Computed values

At the MACE-MPA-0+D3(BJ) (machine-learned potential) level, cinnabar-type HgSe (space group P3221, #154) (+3% biaxial strain in the (11-20) plane, other dimensions held) shows an elastic strain energy of 10.34 meV atom⁻¹ and a half-trace of the in-plane stress tensor (compression negative) of 1.881 GPa. At the PET-MAD-S 1.6 (machine-learned potential) level, Be6S5O (space group P31m, #157) (+1.6% biaxial strain in the (0001) plane, other dimensions held) shows an elastic strain energy of 5.692 meV atom⁻¹ and a half-trace of the in-plane stress tensor (compression negative) of 4.220 GPa. At the SCAN level, BeSe (space group P42/mnm) (+1% uniaxial strain along [001]) shows an elastic strain energy of 0.794 meV atom⁻¹ and a uniaxial tensile stress (negative in compression) of 1.433 GPa. According to PBEsol, Zn5HgMg2Se8 (space group P3m1, #156) (+3% uniaxial strain along [11-20], other dimensions held) has an elastic strain energy of 5.622 meV atom⁻¹ and a uniaxial tensile stress (negative in compression) of 2.443 GPa.